[vdW-DF-cx] inverse Heusler Mn2CoGe in F-43m, (110) surface, 8.0 Å film (remark: doubtful: the run may have ended in a false, metastable or unconverged electronic or spin state): magnetic moment = 1.15 μB per atom
[BEEF-vdW] Sn₂VS₄Se₂ in C2/m, 2D slab, 2-layer-thick film: magnetic moment = 0.11 μB per atom
[HSE06] VNiO₄ in C2/m, (001) surface plane, 18.0 Å thick film: magnetic moment = 0.17 μB per atom
[PBEsol] Cu₆Pt₅Pd₃Co₂ in P1: magnetic moment = 0.29 μB per atom
[vdW-DF-C09] TaMnCo2 in Fm-3m, (110) surface, 6.2 Å film: magnetic moment = 1.08 μB per atom
[r²SCAN] SnTi₆Sb₂, (101̄0)-oriented film, film thickness ~12 Å, plane indexed on the ordered lattice, Hf replacing the outermost Ti atoms (remark: doubtful: the cells may be in different spin or electronic states, so their differences needn't come from the stated change): magnetic moment = 0.25 μB per atom
[PBEsol] CrAg₂Cs₂Te₄ in C2/m: magnetic moment = 0.30 μB per atom
[r²SCAN] Ni₇Rh₃ in C2/m, (100) surface plane, 12.7 Å thick film: magnetic moment = 0.92 μB per atom
[PBEsol+SOC] Mo₂VCsO₈ in P3̄m1, (101̄0) surface plane, 4.9 Å thick film: magnetic moment = 0.17 μB per atom
[PBEsol] AlCoRhRu in P3m1: magnetic moment = 0.55 μB per atom
[HSE06] RuNiLaBaO₆ in I4̄, (100) surface plane, 5.5 Å thick film (remark: doubtful: the run may have ended in a false, metastable or unconverged electronic or spin state): magnetic moment = 0.30 μB per atom
[HSE06] ReCs₂FBr₅ in I4mm, (100) surface plane, 14.9 Å thick film (remark: not the ground state): magnetic moment = 0.33 μB per atom
[PBEsol] Co4PtNi4 in I4/mmm, (110) surface, 15.9 Å film: magnetic moment = 1.10 μB per atom
[vdW-DF] AuTi, (100)-oriented film, around 14 angstroms thick, outermost gold swapped out for silver: magnetic moment = 0.43 μB per atom
[HSE06] PdCo₂ in P6̄2m, (101̄0) surface plane, 3.9 Å thick film (remark: doubtful: the cells may be in different spin or electronic states, so their differences needn't come from the stated change): magnetic moment = 1.51 μB per atom
[r2SCAN+rVV10] ReSrF₆ in Fm3̄m, (001) surface plane, 13.0 Å thick film: magnetic moment = 0.38 μB per atom